Relaxed structures from a DFT study of Sc on Al's site in AlAs (F-43m)

They can include metastable forms, forms that only their symmetry keeps from distorting, and reference structures, such as a clean host or a free molecule. Many lattices were held, and may come from another functional. Learned potentials proposed many of the starting structures, and made any amorphous part.

A supercell with the defect (107 Al, 108 As and 1 Sc atoms), relaxed in r2SCAN:
216
Lattice="0 0 17.0359 0 17.0361 0 -17.0361 0 0" pbc="T T T"
Al -11.357 0 -0.001
Al -14.195 2.84 0
Al 0.001 5.68 -0.001
Al -2.839 8.518 -0.001
Al -5.679 11.355 -0.001
Al -8.52 14.196 -0.001
As -4.342 1.499 1.34
As -1.338 15.536 1.336
As -15.617 1.42 1.419
As -9.938 1.42 1.419
As -12.775 4.261 1.419
As -7.122 4.283 1.415
As -1.42 4.26 1.418
As -15.615 7.101 1.418
As -9.944 7.105 1.416
As -4.259 7.099 1.419
As -12.771 9.932 1.417
As -7.1 9.935 1.418
As -1.419 9.937 1.419
As -15.594 12.755 1.416
As -9.94 12.775 1.418
As -4.26 12.776 1.42
As -12.776 15.616 1.419
As -7.101 15.615 1.418
Al -14.195 0 2.84
Al -8.518 0 2.84
Al -11.357 2.841 2.84
Al -17.007 2.87 2.843
Al -5.708 2.869 2.834
Al -14.183 5.692 2.838
Al -8.532 5.692 2.842
Al -2.839 5.679 2.839
Al -17.034 8.518 2.84
Al -11.358 8.518 2.839
Al -5.68 8.518 2.84
Al -14.184 11.344 2.842
Al -8.531 11.344 2.838
Al -2.839 11.355 2.84
Al -17.008 14.168 2.834
Al -11.357 14.195 2.84
Al -5.709 14.167 2.845
Sc -2.837 17.034 2.84
As -12.776 1.421 4.259
As -7.098 1.421 4.26
As -1.337 1.503 4.339
As -15.593 4.281 4.263
As -9.941 4.261 4.26
As -4.26 4.26 4.259
As -12.771 7.104 4.262
As -7.1 7.1 4.261
As -1.42 7.098 4.259
As -15.615 9.936 4.26
As -9.944 9.932 4.263
As -4.259 9.937 4.259
As -12.775 12.776 4.26
As -7.121 12.754 4.262
As -1.42 12.777 4.259
As -4.343 15.535 4.343
As -15.616 15.616 4.259
As -9.938 15.616 4.259
Al -17.005 0.006 5.709
Al -11.357 0 5.68
Al -14.191 2.842 5.681
Al -8.519 2.84 5.679
Al -2.834 2.869 5.709
Al -17.033 5.684 5.681
Al -11.356 5.68 5.681
Al -5.679 5.68 5.679
Al -14.195 8.519 5.681
Al -8.519 8.517 5.681
Al -2.839 8.517 5.68
Al -11.358 11.356 5.681
Al -5.681 11.352 5.681
Al 0.001 11.356 5.679
Al -14.195 14.196 5.679
Al -8.523 14.194 5.681
Al -2.844 14.167 5.709
Al -5.707 17.032 5.709
As -15.594 1.423 7.121
As -9.939 1.421 7.101
As -4.258 1.421 7.099
As -12.775 4.262 7.101
As -7.098 4.259 7.098
As -1.415 4.283 7.122
As -15.614 7.101 7.101
As -9.938 7.099 7.101
As -4.26 7.1 7.1
As -12.777 9.938 7.1
As -7.101 9.935 7.101
As -1.418 9.936 7.1
As -15.616 12.777 7.098
As -9.94 12.774 7.101
As -4.263 12.754 7.12
As -12.775 15.615 7.1
As -7.121 15.612 7.121
As -1.418 15.617 7.099
Al -8.531 0.002 8.531
Al -2.839 0 8.52
Al -17.033 2.842 8.524
Al -11.357 2.842 8.519
Al -5.679 2.84 8.52
Al -14.195 5.68 8.52
Al -8.518 5.679 8.518
Al -2.841 5.692 8.532
Al -17.033 8.519 8.519
Al -11.357 8.518 8.519
Al -5.681 8.517 8.519
Al -2.837 11.345 8.531
Al -14.196 11.357 8.518
Al -8.519 11.356 8.519
Al -11.358 14.194 8.519
Al -5.681 14.194 8.524
Al 0.001 14.196 8.52
Al -14.183 17.034 8.532
As -12.771 1.423 9.943
As -7.101 1.421 9.939
As -1.419 1.42 9.939
As -15.614 4.262 9.94
As -9.938 4.261 9.938
As -4.26 4.261 9.94
As -12.776 7.099 9.938
As -7.101 7.099 9.937
As -1.416 7.105 9.943
As -15.615 9.937 9.937
As -9.938 9.937 9.938
As -4.262 9.933 9.943
As -12.777 12.775 9.938
As -7.101 12.774 9.94
As -1.419 12.776 9.939
As -15.615 15.616 9.939
As -9.944 15.614 9.943
As -4.259 15.616 9.939
Al -11.358 0 11.357
Al -5.68 0 11.358
Al 0.002 0 11.358
Al -14.195 2.841 11.358
Al -8.519 2.842 11.357
Al -2.84 2.841 11.358
Al -17.034 5.68 11.359
Al -11.357 5.68 11.357
Al -5.681 5.68 11.357
Al -14.196 8.518 11.358
Al -8.519 8.518 11.357
Al -2.839 8.518 11.357
Al -17.033 11.356 11.357
Al -11.357 11.356 11.357
Al -5.681 11.356 11.358
Al -14.195 14.194 11.357
Al -8.519 14.194 11.358
Al -2.839 14.195 11.358
As -15.615 1.421 12.775
As -9.944 1.423 12.771
As -4.26 1.421 12.777
As -12.777 4.261 12.777
As -7.101 4.262 12.775
As -1.419 4.261 12.775
As -15.615 7.099 12.777
As -9.939 7.099 12.776
As -4.262 7.104 12.771
As -12.777 9.938 12.776
As -7.1 9.938 12.777
As -1.416 9.932 12.77
As -15.613 12.775 12.775
As -9.938 12.775 12.777
As -4.26 12.775 12.775
As -12.771 15.613 12.771
As -7.1 15.615 12.775
As -1.42 15.616 12.777
Al -14.183 0.002 14.184
Al -2.84 0 14.196
Al -11.358 2.841 14.195
Al -5.682 2.842 14.191
Al 0.001 2.84 14.195
Al -14.196 5.679 14.196
Al -8.519 5.68 14.195
Al -2.837 5.692 14.183
Al -17.034 8.517 14.196
Al -11.358 8.518 14.196
Al -5.681 8.518 14.195
Al -2.841 11.344 14.184
Al -14.195 11.356 14.195
Al -8.518 11.357 14.196
Al -17.033 14.194 14.191
Al -11.357 14.194 14.195
Al -5.679 14.196 14.195
Al -8.532 17.034 14.184
As -12.775 1.421 15.615
As -7.122 1.423 15.594
As -1.419 1.421 15.615
As -15.616 4.259 15.616
As -9.94 4.262 15.613
As -4.263 4.282 15.593
As -12.777 7.099 15.614
As -7.102 7.101 15.613
As -1.418 7.101 15.615
As -15.614 9.935 15.614
As -9.938 9.937 15.614
As -4.26 9.936 15.614
As -12.775 12.775 15.613
As -7.099 12.776 15.616
As -1.416 12.754 15.594
As -15.594 15.613 15.594
As -9.94 15.616 15.614
As -4.26 15.615 15.615
Al -5.708 0.004 17.007
Al -8.524 2.842 17.033
Al -2.846 2.868 17.008
Al -11.358 5.68 17.034
Al -5.681 5.684 17.033
Al -14.195 8.517 17.034
Al -8.52 8.519 17.034
Al -17.033 11.352 17.034
Al -11.357 11.356 17.034
Al -14.191 14.194 17.034
Al -2.835 14.167 17.007
Al -17.008 17.033 17.006
